Calculated properties

amorphous In-Ga-Zn oxide (In:Ga:Zn = 10:1:1), O atom (bonded to 4 In; 3.49 Å from the defect) at interstitial H (charge -1; as a hydroxyl; nearest metals In at 2.4 Å, In at 2.5 Å, In at 2.6 Å, In at 2.7 Å and In at 2.9 Å); LAK on r2SCAN geometries (remark: such values missed their lab check; a learned potential made the glass; the structure isn't a minimum in HSE06; it may ionize in a larger cell; metals trap two of the electrons, and in HSE06 such forms are almost never as stable as charge +1; includes a lasting rearrangement of the glass); ¹⁷O NMR quadrupolar coupling parameter C_Q 1.95 MHz